## Al₈C₃N₄ in R3̄m, point defect Br_N (site 2 of 2), 25% Br
HSEsol results
density of states within about 0.4 eV of the Fermi level: 0.084 states/eV per atom

## HfZr₂MoC₄ in R3m, point defect Zr_Hf×, 32-atom cell
HSE06 results
remark: doubtful: the cells may differ in a second way, such as a distortion that only some of them made, so their differences needn't come from the stated change
density of states within about 0.4 eV of the Fermi level: 0.186 states/eV per atom